Relaxed structures from a DFT study of the reaction GeCl2(g) + H* → GeHCl2* (insertion in a surface bond) at a surface Si atom on H-covered Si(111)

They can include metastable forms and reference structures, such as a clean host or a free molecule. Learned potentials proposed many of the starting structures, and made any amorphous part.

A slab (Cl2GeH18Si72), relaxed in r2SCAN+rVV10 with the first 27 atoms held:
93
Lattice="11.5311 0 0 -5.7655 9.9862 0 0 0 27.5" pbc="T T F"
H 0 0 6
H 3.844 0 6
H 7.687 0 6
H -1.922 3.329 6
H 1.922 3.329 6
H 5.765 3.329 6
H -3.844 6.657 6
H 0 6.657 6
H 3.844 6.657 6
Si 0 0 7.49
Si 3.844 0 7.49
Si 7.687 0 7.49
Si -1.922 3.329 7.49
Si 1.922 3.329 7.49
Si 5.765 3.329 7.49
Si -3.844 6.657 7.49
Si 0 6.657 7.49
Si 3.844 6.657 7.49
Si 0 2.219 8.275
Si 3.844 2.219 8.275
Si 7.687 2.219 8.275
Si -1.922 5.548 8.275
Si 1.922 5.548 8.275
Si 5.766 5.548 8.275
Si -3.844 8.877 8.275
Si 0 8.877 8.275
Si 3.844 8.877 8.275
Si 0 2.22 10.624
Si 3.844 2.22 10.624
Si 7.688 2.219 10.624
Si -1.922 5.548 10.624
Si 1.922 5.548 10.625
Si 5.766 5.548 10.624
Si -3.843 8.874 10.624
Si 0.001 8.876 10.625
Si 3.843 8.876 10.625
Si 1.923 1.107 11.404
Si 5.766 1.109 11.409
Si 9.611 1.109 11.409
Si 0 4.44 11.41
Si 3.845 4.44 11.411
Si 7.688 4.438 11.41
Si -1.92 7.766 11.411
Si 1.923 7.765 11.415
Si 5.765 7.766 11.412
Si 1.923 1.101 13.753
Si 5.767 1.108 13.761
Si 9.611 1.109 13.761
Si -0.001 4.44 13.764
Si 3.848 4.44 13.764
Si 7.689 4.438 13.762
Si -1.921 7.766 13.765
Si 1.924 7.765 13.771
Si 5.767 7.766 13.766
Si 0.002 -0.001 14.55
Si 3.846 0 14.549
Si 7.69 0.001 14.547
Si -1.921 3.327 14.548
Si 1.924 3.321 14.527
Si 5.769 3.327 14.548
Si -3.841 6.656 14.551
Si 0 6.658 14.561
Si 3.847 6.657 14.562
Si 7.69 0.002 16.895
Si -1.922 3.329 16.898
Si 1.924 3.303 16.873
Si 5.772 3.329 16.898
Si -3.841 6.658 16.902
Si -0.019 6.67 16.922
Si 3.868 6.669 16.924
Si -5.762 9.984 16.902
Si -1.92 9.984 16.9
Si 1.924 5.534 17.571
Si -0.001 2.218 17.659
Si 3.851 2.219 17.659
Si 7.691 2.217 17.664
Si -1.93 5.54 17.679
Si 5.781 5.539 17.679
Si -3.841 8.876 17.669
Si 0.006 8.893 17.677
Si 3.843 8.892 17.679
H 1.921 5.43 19.104
H 0.016 2.232 19.155
H 3.834 2.232 19.155
H 7.691 2.216 19.159
H -1.943 5.528 19.171
H 5.797 5.526 19.171
H -3.839 8.876 19.163
H 0.005 8.919 19.168
H 3.843 8.916 19.17
Ge 1.923 5.264 21.093
Cl 0.248 6.701 21.233
Cl 3.635 6.659 21.222

A slab (Cl2GeH18Si72), relaxed in r2SCAN+rVV10 with the first 27 atoms held:
93
Lattice="11.5311 0 0 -5.7655 9.9862 0 0 0 27.5" pbc="T T F"
H 0 0 6
H 3.844 0 6
H 7.687 0 6
H -1.922 3.329 6
H 1.922 3.329 6
H 5.765 3.329 6
H -3.844 6.657 6
H 0 6.657 6
H 3.844 6.657 6
Si 0 0 7.49
Si 3.844 0 7.49
Si 7.687 0 7.49
Si -1.922 3.329 7.49
Si 1.922 3.329 7.49
Si 5.765 3.329 7.49
Si -3.844 6.657 7.49
Si 0 6.657 7.49
Si 3.844 6.657 7.49
Si 0 2.219 8.275
Si 3.844 2.219 8.275
Si 7.687 2.219 8.275
Si -1.922 5.548 8.275
Si 1.922 5.548 8.275
Si 5.766 5.548 8.275
Si -3.844 8.877 8.275
Si 0 8.877 8.275
Si 3.844 8.877 8.275
Si 0 2.218 10.625
Si 3.844 2.217 10.625
Si 7.688 2.217 10.625
Si -1.921 5.548 10.623
Si 1.922 5.548 10.623
Si 5.766 5.55 10.623
Si -3.843 8.876 10.624
Si 0 8.876 10.624
Si 3.844 8.876 10.624
Si 1.922 1.107 11.413
Si 5.766 1.107 11.412
Si 9.611 1.107 11.413
Si 0.001 4.438 11.409
Si 3.845 4.438 11.404
Si 7.688 4.438 11.404
Si -1.921 7.767 11.411
Si 1.922 7.767 11.411
Si 5.766 7.768 11.412
Si 1.924 1.104 13.768
Si 5.767 1.106 13.765
Si 9.61 1.104 13.768
Si 0.001 4.439 13.762
Si 3.849 4.439 13.754
Si 7.685 4.439 13.754
Si -1.92 7.767 13.765
Si 1.923 7.767 13.765
Si 5.767 7.767 13.767
Si 1.928 3.329 14.536
Si 5.767 3.327 14.542
Si 9.606 3.329 14.536
Si -3.841 6.654 14.547
Si 3.845 6.655 14.549
Si 0.002 6.657 14.552
Si -5.764 9.985 14.564
Si -1.919 9.984 14.558
Si 1.923 9.984 14.558
Si 1.948 3.337 16.887
Si 5.767 3.327 16.891
Si 9.587 3.337 16.887
Si 0.002 6.658 16.904
Si 3.849 6.655 16.899
Si 7.687 6.654 16.898
Si -1.919 9.982 16.912
Si 1.924 9.982 16.911
Si 5.768 9.961 16.927
Si 0.002 2.229 17.567
Si 3.856 2.215 17.671
Si 7.68 2.215 17.67
Si -1.92 5.549 17.664
Si 1.925 5.549 17.664
Si 5.768 5.542 17.663
Si -3.831 8.863 17.683
Si 0.003 8.874 17.675
Si 3.836 8.864 17.684
H 0.002 2.335 19.098
H 3.863 2.239 19.163
H 7.675 2.238 19.162
H -1.922 5.532 19.159
H 1.927 5.532 19.159
H 5.769 5.539 19.158
H -3.828 8.831 19.174
H 3.834 8.836 19.175
H 0.002 8.868 19.17
Ge 0.016 2.548 21.079
Cl 1.701 1.123 21.221
Cl 9.847 1.143 21.242

A slab (Cl2GeH18Si72), relaxed in r2SCAN+rVV10 with the first 27 atoms held:
93
Lattice="11.5311 0 0 -5.7655 9.9862 0 0 0 27.5" pbc="T T F"
H 0 0 6
H 3.844 0 6
H 7.687 0 6
H -1.922 3.329 6
H 1.922 3.329 6
H 5.765 3.329 6
H -3.844 6.657 6
H 0 6.657 6
H 3.844 6.657 6
Si 0 0 7.49
Si 3.844 0 7.49
Si 7.687 0 7.49
Si -1.922 3.329 7.49
Si 1.922 3.329 7.49
Si 5.765 3.329 7.49
Si -3.844 6.657 7.49
Si 0 6.657 7.49
Si 3.844 6.657 7.49
Si 0 2.219 8.275
Si 3.844 2.219 8.275
Si 7.687 2.219 8.275
Si -1.922 5.548 8.275
Si 1.922 5.548 8.275
Si 5.766 5.548 8.275
Si -3.844 8.877 8.275
Si 0 8.877 8.275
Si 3.844 8.877 8.275
Si 0 2.219 10.624
Si 3.844 2.219 10.625
Si 7.688 2.219 10.624
Si -1.922 5.547 10.624
Si 1.923 5.547 10.625
Si 5.766 5.547 10.624
Si -3.844 8.876 10.624
Si 0.001 8.876 10.624
Si 3.844 8.876 10.624
Si 1.923 1.108 11.409
Si 5.767 1.109 11.411
Si 9.61 1.109 11.411
Si 0.001 4.438 11.409
Si 3.845 4.438 11.411
Si 7.688 4.437 11.411
Si -1.921 7.766 11.407
Si 1.923 7.766 11.411
Si 5.766 7.766 11.411
Si 1.923 1.107 13.762
Si 5.768 1.108 13.764
Si 9.611 1.108 13.764
Si 0 4.437 13.761
Si 3.847 4.438 13.765
Si 7.689 4.436 13.764
Si -1.92 7.766 13.759
Si 1.924 7.766 13.764
Si 5.767 7.766 13.764
Si 1.923 3.327 14.543
Si -3.84 6.657 14.546
Si 0.002 6.656 14.546
Si -1.919 9.984 14.546
Si -1.92 3.327 14.551
Si 5.768 3.326 14.553
Si 3.846 6.657 14.552
Si -5.764 9.984 14.551
Si 1.924 9.984 14.552
Si -1.921 3.326 16.903
Si 1.92 3.324 16.893
Si 5.773 3.327 16.906
Si -3.837 6.658 16.896
Si -0.003 6.659 16.898
Si 3.85 6.659 16.906
Si -5.764 9.983 16.904
Si -1.919 9.977 16.898
Si 1.926 9.985 16.904
Si 3.845 2.214 17.646
Si 1.922 5.546 17.646
Si 0.002 2.216 17.664
Si 7.692 2.215 17.673
Si -1.92 5.545 17.665
Si 5.774 5.549 17.658
Si -3.842 8.874 17.665
Si 0.005 8.875 17.667
Si 3.846 8.876 17.673
H 3.832 2.206 19.144
H 1.909 5.539 19.145
H 0.01 2.22 19.16
H 7.697 2.214 19.168
H -1.919 5.549 19.16
H 5.789 5.557 19.151
H -3.838 8.872 19.161
H 0 8.873 19.162
H 3.847 8.878 19.167
Ge 3.566 4.264 21.221
Cl 5.603 3.5 21.488
Cl 3.929 6.408 21.503
